First-principles data

Compound & Space group & Method & Ba 5p orbital occupancy per atom & Band center ε_5p − EF of occupied Ba states [eV] & Rh 4d orbital occupancy per atom & Band center ε_4d − EF of occupied Rh states [eV] & In 5s orbital occupancy per atom & Band center ε_5s − EF of occupied In states [eV] \\
\hline
InRhMg₂Ba & P4/mmm & r²SCAN & 6.0 & -14.20 & 8.8 & -2.36 & 1.5 & -5.44 \\